We ran DFT-r2SCAN on Fe2Pt2Pd5 in C2/m (remark: doubtful: it includes the strain energy of another functional's geometry) and found that its heat of formation is -0.17 eV per atom. When Al2B2P3As in P3m1 is calculated with N12 (remark: doubtful: it includes the strain energy of another functional's geometry), the heat of formation is -0.11 eV per atom. We ran WC on InB3N4 in P3m1 (remark: doubtful: it includes the strain energy of another functional's geometry) and found that its heat of formation is -0.59 eV per atom. When HfZr2Ga2 in P4/mbm, tetragonal is calculated with r2SCAN+SOC (remark: doubtful: it includes the strain energy of another functional's geometry), the heat of formation is -0.60 eV per atom. When NbMoS2Se2 in Imm2, orthorhombic is calculated with DFT (LDA) (remark: doubtful: it includes the strain energy of another functional's geometry), the heat of formation is -0.96 eV per atom. When Ta2WTe3S3 in Cm, monoclinic is calculated with SG4 (remark: doubtful: it includes the strain energy of another functional's geometry), the heat of formation is -0.59 eV per atom. We ran DFT-HSE06 on La6As2S in C2/m and found that its heat of formation is -1.26 eV per atom. When Au2Ga5 in C2/c, monoclinic is calculated with BEEF-vdW (remark: doubtful: it includes the strain energy of another functional's geometry), the heat of formation is -0.06 eV per atom. We ran DFT-r2SCAN on La2Cu2O5 in C2/m, monoclinic and found that its heat of formation is -2.42 eV per atom. When Zr3PdNi3P4 in Pm, monoclinic is calculated with optPBE-vdW (remark: doubtful: it includes the strain energy of another functional's geometry), the heat of formation is -0.96 eV per atom. We ran PET-MAD-S 1.6 (machine-learned potential) on Cs2ZnSnTe4 in I-42m, tetragonal and found that its heat of formation is -0.82 eV per atom. When Fe5CoNi4 in P4/mmm, tetragonal is calculated with DFT-HSE06 (remark: doubtful: it includes the strain energy of another functional's geometry), the heat of formation is -0.14 eV per atom. When a 2D sheet of IrCo3Te8 in C2/m, monoclinic (1L) is calculated with SevenNet-l3i5 (machine-learned potential) (remark: doubtful: it includes the strain energy of another functional's geometry), the heat of formation is -0.16 eV per atom. When alpha-GaBr2 is calculated with DFT-PBEsol, the heat of formation is -0.88 eV per atom. We ran DFT-PBEsol on In2AsSb in I-42d, tetragonal and found that its heat of formation is -0.13 eV per atom. We ran DFT-HSE06 on KHfO3 in C2/c, monoclinic (remark: doubtful: it includes the strain energy of another functional's geometry) and found that its heat of formation is -2.66 eV per atom. We ran vdW-DF2 on Mg2GeO4 in Fddd (remark: doubtful: it includes the strain energy of another functional's geometry) and found that its heat of formation is -2.50 eV per atom. We ran PET-OMat-S (machine-learned potential) on PtNiCu2 in I-4m2, tetragonal and found that its heat of formation is -0.08 eV per atom. We ran AM05 on TaTi5Fe2 in P-4m2 (remark: doubtful: it includes the strain energy of another functional's geometry) and found that its heat of formation is -0.07 eV per atom. We ran DFT-HSE06 on NiIn6Bi2 in P-62m, hexagonal (remark: doubtful: it includes the strain energy of another functional's geometry) and found that its heat of formation is -0.01 eV per atom. We ran DFT (LDA) on SbAsP6 in R3, rhombohedral and found that its heat of formation is 0.08 eV per atom. When Zr2PdZn2 in P4/mbm is calculated with vdW-DF-C09 (remark: doubtful: it includes the strain energy of another functional's geometry), the heat of formation is -0.40 eV per atom. We ran PET-OMat-S+D3(BJ) (machine-learned potential) on Ga5NPAs3 in Cm and found that its heat of formation is -0.27 eV per atom. We ran DFT (LDA) on HfTiN2 in I4_1/amd, tetragonal and found that its heat of formation is -2.40 eV per atom.